Simulation summary

Crystal  Symmetry  Method  Energy of formation [eV per atom]
Fe13Si2  P-1, No. 2  r²SCAN  -0.12